DFT results

r2SCAN meta-GGA run on SrLaAg2Ga2 in P-3m1 finished: formation enthalpy = -0.44 eV/atom
HSE06+D3(BJ) run on SnMoS3Te in P3m1 finished: formation enthalpy = -0.47 eV/atom
DFT-LDA run on Sn2TiSe6 in C2/m, monoclinic (remark: doubtful: it includes the strain energy of another functional's geometry) finished: formation enthalpy = -0.50 eV/atom
DFT (PBEsol) run on ordered CdGeP0.5Sb0.5As in C2, monoclinic finished: formation enthalpy = -0.02 eV/atom
r2SCAN meta-GGA run on LuLiO2 in P63/mmc, hexagonal finished: formation enthalpy = -3.06 eV/atom
rVV10 run on Hg7Se2Te5 in R3m (remark: doubtful: it includes the strain energy of another functional's geometry) finished: formation enthalpy = -0.05 eV/atom
r2SCAN+SOC run on ZrTi2AgIn2 in I4/mmm, tetragonal finished: formation enthalpy = -0.18 eV/atom
MS0 run on SrThCl6 in R-3, rhombohedral finished: formation enthalpy = -2.42 eV/atom
DFT (PBEsol) run on Pt2CuIn in Cmmm finished: formation enthalpy = -0.30 eV/atom
DFT (PBEsol) run on Zn2PtAg in Pmmm finished: formation enthalpy = -0.31 eV/atom
DFT-LDA run on Ca4Ag in I4/m finished: formation enthalpy = -0.13 eV/atom
PET-OMAD-S (machine-learned potential) run on TaW2Ru in Pm, monoclinic finished: formation enthalpy = 0.01 eV/atom
PET-OMAD-S (machine-learned potential) run on ordered GaP0.6As0.4 in I-4m2, tetragonal finished: formation enthalpy = -0.36 eV/atom
HSE06 hybrid DFT run on Fr2NbSeBr5 in I4mm, tetragonal finished: formation enthalpy = -1.45 eV/atom
HSE06 hybrid DFT run on CuHfN2 in I41/amd, tetragonal finished: formation enthalpy = -0.67 eV/atom
r2SCAN meta-GGA run on ordered Hg0.8Mg0.2Se0.8Te0.2 in Imm2, orthorhombic finished: formation enthalpy = -0.44 eV/atom
DFT (PBEsol) run on CoNi2AgAl4 in P4/mmm, tetragonal finished: formation enthalpy = -0.45 eV/atom
PET-MAD-S 1.6 (machine-learned potential) run on CsZn4Bi3 in P4/mmm finished: formation enthalpy = -0.13 eV/atom
OFR2 run on CrC2 in P6/mmm, hexagonal (remark: not the ground state) finished: formation enthalpy = 0.89 eV/atom
DFT (PBEsol) run on SrAg2GeSi in I4mm, tetragonal finished: formation enthalpy = -0.37 eV/atom
DFT-LDA run on iron(II,III) sulfide in Fd-3m, cubic (remark: doubtful: it includes the strain energy of another functional's geometry) finished: formation enthalpy = -0.64 eV/atom
DFT (PBEsol) run on CeIrCoO6 in P312, trigonal finished: formation enthalpy = -1.69 eV/atom
DFT (PBEsol) run on Ti2CoNi3Al6 in I4mm finished: formation enthalpy = -0.57 eV/atom
DFT-LDA run on Sn7Se4Te3 in R3m, rhombohedral (remark: doubtful: it includes the strain energy of another functional's geometry) finished: formation enthalpy = -0.30 eV/atom
LAK run on AuCuIn2O4 in P-6m2, hexagonal finished: formation enthalpy = -1.46 eV/atom
DFT (PBEsol) run on TaCoNi in Imma, orthorhombic finished: formation enthalpy = -0.27 eV/atom
SG4 run on Mo2H in I41/amd, tetragonal finished: formation enthalpy = 0.07 eV/atom
HSE06 hybrid DFT run on ordered Mg0.25Zn0.25Hg0.5Se0.25Te0.75 in Pmm2, orthorhombic finished: formation enthalpy = -0.56 eV/atom
RPA@r2SCAN run on AlSbSiSe in P3m1 finished: formation enthalpy = -0.40 eV/atom
optB88-vdW run on TaMoPt2 in Cmmm, orthorhombic (remark: doubtful: it includes the strain energy of another functional's geometry) finished: formation enthalpy = -0.50 eV/atom
rev-vdW-DF2 run on kesterite copper cadmium germanium sulfide finished: formation enthalpy = -0.52 eV/atom
r2SCAN+D3(BJ) run on Sr2SeI2 in P-3m1, trigonal finished: formation enthalpy = -2.27 eV/atom